When Gd3Co7Ni2B6 (space group Cmmm) is calculated with r²SCAN, the shear modulus is 129.2 GPa and the elastic modulus is 320 GPa.